Simulation summary

Cl-terminated Si(100)-(2×1) (one Cl per dimer atom), surface Si atom (bonded to 3 Si, and to N of the adsorbate; 1.7 Å below the adsorbate-free surface's top heavy atom) beside reacted Al(NMe2)3 (turned into C6H18AlClN3 (with Cl from the slab, on Si)), coverage 0.85 × 10¹⁴ cm⁻² / r2SCAN+rVV10 (remark: other products may be lower) / shortest Si–Si bond length: 2.39 Å / max. Si-Si bond distance: 2.47 Å / surface–adsorbate Si–N bond length: 1.85 Å